Simulation summary

| compound | space group | case | theory | bond length H-N (at the defect) [Å] | distance H···N (to the nearest acceptor that the defect's H faces) [Å] |
|---|---|---|---|---|---|
| wurtzite AlN | #186 | Mg<sub>Al</sub>–H<sub>i</sub>, charge 0, Cs symmetry | HSE06 at r²SCAN's lattice | 1.030 | 2.171 |